Calculated properties

| Compound | Symmetry | Case | Theory | Result |
|---|---|---|---|---|
| HfTi2Pd4Sb4 | I-42m | at 300 K | DFT (r2SCAN) | lattice thermal conductivity 8.3 W/(m K); isotopically pure lattice thermal conductivity 8.4 W/(m K); lattice thermal conductivity in 100 nm grains 4.0 W/(m K); lattice thermal diffusivity 4.6 mm²/s; isochoric heat capacity 1.82 MJ/(m³ K); heat capacity weighted anharmonic linewidth percent of frequency 0.56 |
| PbMnO(BO3) | Pnma | for T = 600 K | r2SCAN+U | lattice thermal conductivity (a) 1.0 W/(m K); lattice thermal conductivity (b) 2.0 W/(m K); lattice thermal conductivity (c) 1.6 W/(m K) |
| Sr4Mn3O10 | Cmce | for T = 300 K | r2SCAN+U | lattice thermal conductivity 2.0 W/(m K); isotopically pure lattice thermal conductivity 2.0 W/(m K); lattice thermal conductivity in 100 nm grains 1.8 W/(m K); lattice thermal diffusivity 0.78 mm²/s; isochoric heat capacity 2.58 MJ/(m³ K); heat capacity weighted anharmonic linewidth percent of frequency 3.2 |
| Ca6CoN5 | P63/mcm | for T = 300 K | DFT (r2SCAN) | lattice thermal conductivity 4.9 W/(m K); isotopically pure lattice thermal conductivity 4.9 W/(m K); lattice thermal conductivity in 100 nm grains 3.8 W/(m K); lattice thermal diffusivity 2.4 mm²/s; isochoric heat capacity 2.05 MJ/(m³ K); heat capacity weighted anharmonic linewidth percent of frequency 2.3 |
| CsEr2Ag3Te5 | Cmcm | for T = 300 K | r2SCAN+rVV10 | lattice thermal conductivity (a) 0.92 W/(m K); lattice thermal conductivity (b) 0.56 W/(m K); lattice thermal conductivity (c) 0.68 W/(m K) |
| BaSrZn2O2Se2 | P3m1 | for T = 300 K | DFT (r2SCAN) | lattice thermal conductivity 3.6 W/(m K); isotopically pure lattice thermal conductivity 3.6 W/(m K); lattice thermal conductivity in 100 nm grains 2.6 W/(m K); lattice thermal diffusivity 2.1 mm²/s; isochoric heat capacity 1.73 MJ/(m³ K); heat capacity weighted anharmonic linewidth percent of frequency 1.7 |
| KMgIrCl6 | P-31c | at 300 K | r2SCAN+rVV10 | lattice thermal conductivity 1.2 W/(m K); isotopically pure lattice thermal conductivity 1.2 W/(m K); lattice thermal conductivity in 100 nm grains 0.99 W/(m K); lattice thermal diffusivity 0.82 mm²/s; isochoric heat capacity 1.47 MJ/(m³ K); heat capacity weighted anharmonic linewidth percent of frequency 3.3 |
| YSiBO5 | P31 | for T = 300 K | DFT (r2SCAN) | lattice thermal conductivity (a) 3.1 W/(m K); lattice thermal conductivity (b) 3.1 W/(m K); lattice thermal conductivity (c) 4.7 W/(m K) |
| corundum-type Lu2S3 | - | for T = 600 K | DFT (r2SCAN) | lattice thermal conductivity 3.1 W/(m K); isotopically pure lattice thermal conductivity 3.1 W/(m K); lattice thermal conductivity in 100 nm grains 1.9 W/(m K); lattice thermal diffusivity 1.8 mm²/s; isochoric heat capacity 1.71 MJ/(m³ K); heat capacity weighted anharmonic linewidth percent of frequency 3.7 |
| ordered Hg0.5Zn0.5Se | P-4m2 | for T = 300 K | r2SCAN+rVV10 | lattice thermal conductivity (a) 1.7 W/(m K); lattice thermal conductivity (b) 1.7 W/(m K); lattice thermal conductivity (c) 0.90 W/(m K) |
| MgGaAlTe4 | I-4 | for T = 300 K | r2SCAN+rVV10 | lattice thermal conductivity (a) 3.8 W/(m K); lattice thermal conductivity (b) 3.8 W/(m K); lattice thermal conductivity (c) 5.3 W/(m K) |
| BaY2S4 | Pnma | at 300 K | r2SCAN+rVV10 | lattice thermal conductivity (a) 2.6 W/(m K); lattice thermal conductivity (b) 5.2 W/(m K); lattice thermal conductivity (c) 2.6 W/(m K) |